Calculations on RaB2H6 in R3m with r2SCAN+rVV10 yield an electron density of states mass of 4.3 m_e, an effective density of conduction states at 300 K of 2.2e+20 per cm³, a distance to the next conduction band of 1.37 eV, a hole mass of 1.4 m_e, a hole density of states mass of 2.5 m_e and an effective density of valence states at 300 K of 1e+20 per cm³.

With r2SCAN, we obtain for KCe2CuS4 in Cmcm an electron density of states mass of 1.3 m_e, an effective density of conduction states at 300 K of 3.6e+19 per cm³, a distance to the next conduction band of its spin of 0.00 eV, a hole density of states mass of 26 m_e, an effective density of valence states at 300 K of 3.2e+21 per cm³ and a distance to the next valence band of its spin of 0.00 eV.

Calculations on Rb2MgSnTe4 in I-42m with r2SCAN+rVV10 yield an electron density of states mass of 0.42 m_e, an effective density of conduction states at 300 K of 6.9e+18 per cm³, a distance to the next conduction band of 2.12 eV, a hole mass of 0.88 m_e, a hole density of states mass of 2.7 m_e and an effective density of valence states at 300 K of 1.1e+20 per cm³.

With r2SCAN+rVV10, we obtain for SnAt2 in P63mc an electron density of states mass of 0.23 m_e, an effective density of conduction states at 300 K of 2.7e+18 per cm³, a distance to the next conduction band of 0.39 eV, a hole mass of 0.55 m_e, a hole density of states mass of 0.60 m_e and an effective density of valence states at 300 K of 1.2e+19 per cm³.